DFT results

| Formula | Space group | System | Theory | Remark | Result |
|---|---|---|---|---|---|
| AcAgOS | P4/nmm | - | vdW-DF-cx | - | volume 19 Å³/atom |
| spinel zinc gallate | - | under uniaxial strain of -1% in the [111] direction | hybrid DFT (HSE06) | - | calculated Eg 4.4 eV |
| NbNi2 | Immm, No. 71 | +1.2% (001) biaxial strain | DFT (r2SCAN) | - | cell length a 2.838 Å; unit-cell edge length b 3.530 Å; lattice parameter c 7.803 Å; ρ 8.934 g/cm3; average nearest-neighbor distance 2.573 Å; shortest Ni–neighbor distance in the first coordination shell 2.573 Å |
| Na3Sr3AsSb2 | P-62m | at 4.5 GPa | DFT (PBEsol) | without LO-TO splitting | top zone-centre optical mode 234 cm-1 |